{"compound": "CsPbInCl6", "space_group": "P312", "system": "Au substituting for Pb, 1 in 6", "method": "DFT-PBEsol", "net spin moment of the cell [μB]": 1, "largest spin moment on one atom [μB]": 0.429}
{"compound": "YScN2", "space_group": "R3m", "system": "neutral N interstitial, 48-atom cell", "method": "DFT (LDA)", "net spin moment of the cell [μB]": 0.972, "largest spin moment on one atom [μB]": 0.272}
{"compound": "tetragonal MgInAlTe₄", "space_group": "I4̄, No. 82", "system": "Ti_{In}, 1 in 5", "method": "PBEsol+SOC", "net spin moment of the cell [μB]": 1.003, "largest spin moment on one atom [μB]": 0.852, "largest orbital moment on one atom, in size [μB]": 0.025}
{"compound": "trigonal Cd₅HgS₂Se₄", "space_group": "P3, No. 143", "system": "Au_{Cd} (next to 1 S and 3 Se), 1 in 15", "method": "r2SCAN+D3(BJ)-ATM", "remark": "doubtful: the moment doesn't fit the electron count, so bands are partly filled on this k-mesh", "net spin moment of the cell [μB]": 0.769, "largest spin moment on one atom [μB]": 0.159}
{"compound": "trigonal InGa₅P₃As₃", "space_group": "P3m1, No. 156", "system": "Pb_{In}, 1 in 4", "method": "DFT-PBEsol", "remark": "doubtful", "net spin moment of the cell [μB]": 0.331, "largest spin moment on one atom [μB]": 0.034}
{"compound": "rhombohedral InAl₂N₃", "space_group": "R3, No. 146", "system": "Sn_{Al} (site 2 of 2), 1 in 8", "method": "Hartree-Fock", "net spin moment of the cell [μB]": 1, "largest spin moment on one atom [μB]": 0.287}
{"compound": "monoclinic SrMoO₄", "space_group": "P2₁/c, No. 14", "system": "Ta_{Mo}, 1 in 4", "method": "MS-B86bl", "net spin moment of the cell [μB]": 1, "largest spin moment on one atom [μB]": 0.644}
{"compound": "orthorhombic MgZrTiO₅", "space_group": "Cmc2₁, No. 36", "system": "Nb_{Ti}, 1 in 6", "method": "DFT (r2SCAN)", "remark": "doubtful: two programs disagree under PBEsol", "net spin moment of the cell [μB]": 0.479}